Calculated properties

a-HfO2/a-In3GaZn2O8 interface with a nearby oxygen vacancy, 4.4 Å into the amorphous HfO2 from interface 1, at a site bonded to 3 Hf; hybrid DFT (HSE06) (remark: one site in one model; shallow levels aren't counted; the defect moves or rebonds away from this site; a lower structure may be missing); stable charge across the gap of amorphous In3GaZn2O8 2 e
defect complex of Sn_In and H near the interface of amorphous Al2O3 on amorphous In3GaZn2O8, 0.0 Å into the amorphous Al2O3 from interface 1; hybrid DFT (HSE06) (remark: one site in one model; shallow levels aren't counted); stable charge across the gap of amorphous In3GaZn2O8 2 e